DFT results

1. MoSi2-type Au2Al: DFT-HSE06 single-crystal elastic constant C33 210.0 GPa, single-crystal elastic constant C44 48.93 GPa, Hill-averaged Poisson ratio 0.398, longitudinal acoustic velocity (polycrystalline average) 3.627 km s⁻¹, S-wave velocity of the polycrystalline material 1.496 km s⁻¹, Debye temperature from elastic constants 198.4 K